Computed values

Formula & Symmetry & Method & Result \\
\hline
Ga2Rh4FeMn & P4/mmm & r2SCAN & ρλ along the worst axis 29.6 ×10⁻¹⁶ Ω m²; spin polarization P of the electric current 85 % \\
YPdPtSn & F-43m & r2SCAN & Y 4d electron count per atom (filled states) 2.1; centroid of the occupied Y 4d PDOS (EF = 0) -3.18 eV; Pd 4d electron count per atom (filled states) 9.4; centroid of the occupied Pd 4d PDOS (EF = 0) -3.14 eV; Pt 5d electron count per atom (filled states) 9.0; centroid of the occupied Pt 5d PDOS (EF = 0) -3.41 eV \\
double perovskite PtZnLa2O6 & - & HSE06 & computed Eg (direct) 3.35 eV; computed band gap in the presence of spin-orbit coupling 3.27 eV; computed spin-orbit-corrected direct band-gap energy 3.27 eV \\
La3MnIn3Ge2 & P-62m & r2SCAN & germanium 4p density of states at the Fermi energy per eV per germanium atom 0.13 \\